Simulation summary

coincidence interface of Rh(111) with N-terminated TiN(111), surface cell ratio 16:13, misorientation 13.9°, ε1 = -0.4% and ε2 = -0.4% in TiN by r²SCAN (remark: an idealized interface) => shortest Rh-N distance across the interface 1.98 Å, shortest Rh-Ti distance across the interface 2.86 Å